Simulation summary

compound & system & functional & length of the breaking Ni-C bond in the transition state [Å] & imaginary frequency of the transition state (magnitude, rigid slab) [cm⁻¹] & net Bader charge on the adsorbate in the activated complex [e] \\
\hline
reaction Ni(acac)* → Ni* + acac* on Si-terminated NiSi2(111) & acac: acetylacetonate & rev-vdW-DF2 & 2.97 & 35 & -1.54 \\